First-principles data

GGA-PBEsol run on In5Ga2Sb3As4 in R3m finished: formation energy from the elements = -0.13 eV/atom
PBEsol+DMFT run on Ti4O in Pm-3m, on the lattice of Zr4O finished: largest local d moment surviving at long times in the paramagnet = 0.455 μ_B, instantaneous d-shell moment (maximum over sites) = 1.769 μ_B, quasiparticle mass enhancement factor m*/m_b = 1.455
HSE06 run on MgRhZn intermetallic in Amm2 finished: formation energy from the elements = -0.54 eV/atom
GGA-PBEsol run on Bi2GeO5 in Cmc2_1, +1.5% equibiaxial strain in (100) finished: wavenumber of the lowest-lying optical phonon at the Brillouin zone centre (negative if imaginary) = 60.68 cm^-1, ⟨ε_∞⟩ = 5.391, directionally averaged long-wavelength refractive index = 2.322
r²SCAN run on quaternary Heusler CrFeCoGa in F-43m (remark: doubtful: the cells may be in different spin or electronic states, so their differences needn't come from the stated change) finished: wavenumber of the lowest-lying optical phonon at the Brillouin zone centre (negative if imaginary) = 204.9 cm^-1
LDA (VWN) run on HfZrS2Te2 in P-3m1, +1% equibiaxial strain in (0001) finished: DOS near E_F (about ±0.2 eV) = 0.325 states/eV per atom
M06-SX run on SrMgO2 (strontium magnesium oxide) in P3_121 finished: theoretical minimum direct band gap = 5.138 eV
r²SCAN run on HfNb3Ga2N2 (hafnium niobium gallium nitride) in P3m1 finished: intrinsic resistivity at 300 K = 54.9 micro-ohm cm
GGA-PBEsol run on BaMg2P2O8 in P-3 (remark: doubtful) finished: harmonic average of the effective mass of holes over crystal directions = 5.963 mₑ
r2SCAN+D4 run on MgZn3Se4 (magnesium zinc selenide) in P-43m, at the lattice parameters of MgZn3S4 finished: wavenumber of the lowest-lying optical phonon at the Brillouin zone centre (negative if imaginary) = 39.62 cm^-1, ⟨ε_∞⟩ = 5.784, directionally averaged long-wavelength refractive index = 2.405, birefringence Δn (n_e − n_o) = 0.000
HISS run on Cd2AsI in I-42d, at the lattice parameters of Cd2AsBr finished: theoretical energy band gap = 1.95 eV
HSE06 run on IrAl intermetallic in P3m1, at the lattice parameters of NiAl finished: theoretical energy band gap = 0.00 eV